{"formula": "Na2PdS2", "sg": "Immm", "xc": "PBEsol+SOC", "calculated smallest direct gap [eV]": 1.097}
{"formula": "Cs2RbNi3H9", "sg": "R-3m", "xc": "PBEsol", "elastic constant C33 [GPa]": 94.17, "elastic constant C44 [GPa]": 20.57, "Poisson's ratio (Hill average)": 0.248, "longitudinal speed of sound in a polycrystal [km/s]": 3.817, "transverse speed of sound in a polycrystal [km/s]": 2.211, "elastic Debye temperature [K]": 314.7}
{"formula": "CdAlSiN3", "sg": "P21", "case": "+3% biaxial (100) strain at constant perpendicular cell length", "xc": "SevenNet-0 (machine-learned potential)", "lowest optical phonon at the zone centre (negative if imaginary) [cm⁻¹]": 96.30}
{"formula": "K4H3F", "sg": "I4/mmm", "case": "at 3 GPa", "xc": "PBEsol", "lowest optical phonon at the zone centre (negative if imaginary) [cm⁻¹]": 83.80, "mean electronic relative permittivity": 2.697, "long-wavelength refractive index (mean over directions)": 1.642, "birefringence (extraordinary less ordinary index)": -0.006}
{"formula": "AlInGa2N2As2", "sg": "Pm", "xc": "optB88-vdW", "calculated band gap [eV]": 0.00}
{"formula": "K3TaS2Se2", "sg": "Fmm2", "case": "on the lattice of Rb3TaS2Se2", "xc": "HSE06", "calculated smallest direct gap [eV]": 3.198}
{"formula": "LaPtGe3", "sg": "I4mm", "xc": "WC", "density of states within about 0.2 eV of the Fermi level [states/eV per atom]": 0.284}
{"formula": "WMo3S6Te2", "sg": "P3m1", "xc": "PBEsol+SOC", "calculated band gap [eV]": 0.30}
{"formula": "Sr2NbO4", "sg": "I4/mmm", "case": "+1% uniaxial strain along [110]", "xc": "PBEsol+DMFT", "largest lasting moment of a d shell in the paramagnet [μB]": 0.365, "largest instantaneous moment of a d shell [μB]": 1.494, "mass enhancement of the quasiparticles": 1.391}
{"formula": "MgCu2SiSe4", "sg": "Pmn21", "case": "+1.2% uniaxial strain along [010]", "xc": "TM", "calculated smallest direct gap [eV]": 1.079}
{"formula": "Ga5N2As3", "sg": "R3m", "xc": "PBEsol", "formation energy [eV/atom]": -0.11}
{"formula": "ZrRuI6", "sg": "P31m", "xc": "rVV10", "shear modulus (Hill average) [GPa]": 9.70, "Young's modulus (Hill average) [GPa]": 24.49, "elastic constant C11 [GPa]": 27.60, "elastic constant C12 [GPa]": 7.90, "elastic constant C13 [GPa]": 10.02}
{"formula": "Ta2MoSe4Te2", "sg": "P3m1", "xc": "MS1", "remark": "doubtful: it includes the strain energy of another functional's geometry", "formation energy [eV/atom]": -0.58}
{"formula": "PNS", "sg": "P32", "xc": "PBEsol", "calculated band gap [eV]": 2.41}
{"formula": "ZnPtO3", "sg": "R3c", "xc": "TASK", "calculated band gap [eV]": 1.31}
{"formula": "K2PtSeS", "sg": "C2/c", "xc": "rev-vdW-DF2", "remark": "doubtful", "hole mass (harmonic mean over directions) [m_e]": 1.570}
{"formula": "Zr8Fe3Ge", "sg": "P422", "xc": "PBEsol", "formation energy [eV/atom]": -0.28}
{"formula": "Sr2TlInCl2Br4", "sg": "Pm", "xc": "PBEsol", "longitudinal speed of sound in a polycrystal [km/s]": 2.207, "transverse speed of sound in a polycrystal [km/s]": 1.180, "elastic Debye temperature [K]": 122.4}
{"formula": "AgCuPS4", "sg": "I-4", "xc": "AM05", "remark": "doubtful: it includes the strain energy of another functional's geometry", "formation energy [eV/atom]": -0.16}
{"formula": "La6As3PSe2", "sg": "C2", "xc": "r²SCAN+SOC", "volume [Å³/atom]": 29.0}
{"formula": "MnTe2 (manganese ditelluride)", "sg": "P-3m1", "xc": "BEEF-vdW", "formation energy [eV/atom]": -0.24, "measured": "MnTe2 (Pa-3): formation enthalpy = -125.6 kJ/mol, or -0.4339 eV/atom"}
{"formula": "Mg2PtZn", "sg": "P4/mmm", "xc": "r2SCAN", "remark": "doubtful", "mean Fermi velocity [10⁵ m/s]": 11.00}
{"formula": "Sc3TiIn4", "sg": "I4/mmm", "xc": "PBEsol", "remark": "doubtful: two programs disagree under PBEsol", "largest spin moment on one atom [μB]": 1.069}
{"formula": "TaNbCSe2", "sg": "C2/m", "xc": "rVV10", "bulk modulus [GPa]": 68}